DFT results

We ran PBE+D3(BJ) on the (11-20) surface of In2Al3AsSb4 in R3m (6.7 Å film) and found that its ionization potential is 4.9 eV.

We ran optB88-vdW on a sheet of Hf3SSe5 in R3 (1-layer slab) and found that its ionization potential is 6.0 eV.

When a sheet of indium(II) sulfide in P63/mmc (4-layer) is calculated with PBE+D3(BJ), the ionization potential is 5.9 eV.

We ran hybrid DFT (HSE06) on a F substitutional in a sheet of carbon (on 1 of 32 sublattice sites) and found that its ionization potential is 4.6 eV.

When a sheet of 4H-stannic sulfide in P63mc (3-layer) is calculated with DFT (r2SCAN), the ionization potential is 7.0 eV. As measured, SnS2 (P-3m1) has an ionisation energy of 6.54 eV.

We ran DFT-PBE on Si5CGe4 (1 0 0) in Imm2 (d_slab = 3.7 Å) and found that its ionization potential is 4.9 eV.

We ran r²SCAN+D3(BJ) on a sheet of Bi2Sb4Se6Te3 in C2/m (2-layer) and found that its ionization potential is 5.4 eV.

We ran hybrid DFT (HSE06) on a sheet of PtHfS4 in P2/m (2-layer) (remark: doubtful: the cells may differ in a second way, such as a distortion that only some of them made, so their differences needn't come from the stated change) and found that its ionization potential is 6.6 eV.

We ran DFT (LDA) on clinoenstatite-type magnesium metagermanate (0 0 1) (d_slab = 10.2 Å) and found that its ionization potential is 6.6 eV.

We ran DFT (LDA) on SiGe (11-20) in R-3m (5.9 Å thick hydrogen-passivated film) and found that its ionization potential is 4.8 eV.

When a sheet of CdI2-type stannic selenide (5-layer) is calculated with PBE+D3(BJ), the ionization potential is 5.8 eV.

We ran hybrid DFT (HSE06) on a sheet of TiPBr in P3m1 (1-layer slab) (remark: doubtful) and found that its ionization potential is 6.0 eV.